{"compound": "SrPbHfTiO6", "space_group": "I-4", "system": "+2% biaxial strain in the (100) plane, other dimensions held", "method": "MACE-MPA-0 (machine-learned potential)", "energy relative to the unstrained structure [meV per atom]": 7.854, "mean biaxial stress (tension positive) [GPa]": 4.069}
{"compound": "CsNiCl3-type CsCdBr3", "system": "-0.5% uniaxial strain along [0001]", "method": "PBEsol", "energy relative to the unstrained structure [meV per atom]": 0.129, "uniaxial normal stress (compression negative) [GPa]": -0.146}
{"compound": "Sc2InAl2N5", "space_group": "R-3m", "method": "PBEsol", "theoretical Eg^dir [eV]": 1.640}
{"compound": "Cd2SeTe", "space_group": "P-4m2", "method": "LDA", "volume [Å3/atom]": 30}